Computed values

Formula & Space group & Case & Functional & Energy relative to the P$\bar{3}$m1 ordering with 0% unlike pairs [meV atom⁻¹] \\
\hline
hexagonal Ga$_{2}$TeS & P$\bar{6}$m2 & P3m1 order with 0% unlike pairs & r2SCAN+D3(BJ) & -0.453 \\